DFT results

W(111) (Pm3̄n)/rhombohedral Sb₂TeSe₂(0001) by r²SCAN+rVV10 (remark: this method failed a lab check: work of separation) -> work of interfacial separation 2.92 J/m^2
tetragonal Sr₂Nb₅O₉(001)/cubic Cu₂O(110) by r²SCAN+rVV10 (remark: this method failed a lab check: work of separation) -> work of interfacial separation 1.51 J/m^2
tetragonal NbAs(001)/cubic InP(110) by r²SCAN+rVV10 (remark: this method failed a lab check: work of separation) -> work of interfacial separation 0.83 J/m^2
cubic SiC₂N₄(100)/tetragonal ZnSb₂O₆(100) by r²SCAN+rVV10 -> work of interfacial separation 0.98 J/m^2
hexagonal MoS₂(0001)/rhombohedral BiAlO₃(112̄0) by r²SCAN+rVV10 -> work of interfacial separation 0.28 J/m^2, shortest interfacial contact distance 3.26 Å, interface dipole (ID) 0.06 eV
Fd-3m ZnAl2O4(100) on R-3m NaInSe2(10-14) by r²SCAN+rVV10 -> work of interfacial separation 0.90 J/m^2, interface dipole (ID) 0.09 eV
tetragonal LaOBr(001)/hexagonal CaAgP(101̄0) by r²SCAN+rVV10 -> work of interfacial separation 0.52 J/m^2, shortest interfacial contact distance 2.82 Å, interface dipole (ID) 0.16 eV
SiO₂(100) (I4̄2d)/rhombohedral BaSnF₆(011̄2) by r²SCAN+rVV10 -> work of interfacial separation 1.38 J/m^2, interface dipole (ID) -0.33 eV
orthorhombic V₂B₃(111)/hexagonal AuSn(0001) by r²SCAN+rVV10 -> work of interfacial separation 2.13 J/m^2
I4/mmm Pt2Si(100) on P63/mmc CuS(0001) by r²SCAN+rVV10 -> work of interfacial separation 1.33 J/m^2, shortest interfacial contact distance 2.37 Å, contact potential -0.37 eV
orthorhombic InPO₄(011)/tetragonal WO₃(001) by r²SCAN+rVV10 -> work of interfacial separation 0.66 J/m^2
orthorhombic ZrPtGe(100)/cubic YPt₂(100) by r²SCAN+rVV10 (remark: the work of separation and contact potential missed their lab checks) -> work of interfacial separation 3.43 J/m^2, contact potential 0.50 eV